First-principles data

formula	symmetry	case	theory	remark	energy of formation [eV]
RbKPb₂As₂	P3m1, No. 156	neutral Li interstitial defect, pure-element reservoirs, 24-atom supercell	HSE06	doubtful: it includes the strain energy of another functional's geometry	0.3
CoCuSn₂	P6̄m2, No. 187	neutral Co monovacancy, pure-element reservoirs, 32-atom supercell	PBEsol	-	0.4
Mg₃Cd₂HgTe₆	Cm, No. 8	neutral Te monovacancy (site 3 of 6), pure-element reservoirs, 36-atom supercell	PET-OMAD-S+D3(BJ) (machine-learned potential)	-	1.9
Rh₄NiZnIn₂	P4/mmm, No. 123	neutral Rh monovacancy, pure-element reservoirs, 32-atom supercell	r²SCAN	-	0.9
FeCoNiAl	F4̄3m, No. 216	neutral Al-on-Fe antisite, pure-element reservoirs, 32-atom supercell	r²SCAN	-	-1.0
Ca₃Pt₇Al₂	C2/m, No. 12	neutral Ca monovacancy (20-fold site), pure-element reservoirs, 36-atom supercell	BLYP	doubtful: it includes the strain energy of another functional's geometry	1.7
Zr₂RuGa₃	P6₃/mmc, No. 194	neutral Zr monovacancy, pure-element reservoirs, 36-atom supercell	PET-MAD-S 1.6 (machine-learned potential)	-	2.5
VMoPt4Si6	Pm	neutral Si vacancy (site 4 of 6), 24-atom cell, from the pure elements	HSE06	doubtful: it includes the strain energy of another functional's geometry	3.3
Zr₂AuAg	P4mm, No. 99	neutral Zr-on-Ag antisite, pure-element reservoirs, 32-atom supercell	HSE06	doubtful: it includes the strain energy of another functional's geometry	1.4
Ba2Cu3O5	Cmmm	neutral Cu vacancy (site 2 of 2), 50-atom cell, from the pure elements	MACE-MPA-0 (machine-learned potential)	-	1.1
Al₄NAs₃	C2, No. 5	neutral Al monovacancy (next to 4 As), pure-element reservoirs, 48-atom supercell	r²SCAN	doubtful: it includes the strain energy of another functional's geometry	3.0
Mg₄Pt₅Sn₆	Cm, No. 8	neutral Pt monovacancy (site 1 of 5), pure-element reservoirs, 45-atom supercell	PET-MAD-S 1.6 (machine-learned potential)	-	2.2